{"compound": "cubic TbIn2Ga", "space_group": "Fm-3m", "method": "DFT-PBEsol", "net magnetic moment [μB per atom]": 1.44}
{"compound": "TaNiAl2", "space_group": "I-4m2", "system": "-4.5% uniaxial strain along [001]", "method": "DFT-PBE", "mean transverse strain [%]": 1.639}
{"compound": "monoclinic AgCu2Al3O6", "space_group": "C2/m", "system": "-1.5% biaxial strain in the (001) plane, other dimensions held", "method": "DFT-PBEsol", "remark": "doubtful", "energy relative to the unstrained cell [meV/atom]": 6.498}
{"compound": "CuAu-ordered Ga2AsP", "space_group": "P-4m2", "system": "-1.5% biaxial strain in the (001) plane", "method": "PW91", "calculated smallest direct gap [eV]": 0.850, "experiment": "GaP0.5As0.5 (alloy, F-43m): smallest direct gap 2.04 eV (polycrystal, 1e+17 carriers per cm³, 300 K, electroreflectance)"}